Simulation summary

* W diffusion along the coincidence interface of Ru(0001) with Ta-terminated WC-type TaN(0001), matched at 16:13 surface cells, rotated by 13.9°, TaN strained by 2.2% and 2.2%: GGA-PBEsol (remark: the same calculation in r2SCAN missed its lab check; an idealized interface; metastable, as the host can rebuild around the defect) Em of the W–vacancy complex on Ru sites, ∥ [2-1-10] 2.93 eV, Em of the W–vacancy complex on Ru sites, ∥ [01-10] 2.93 eV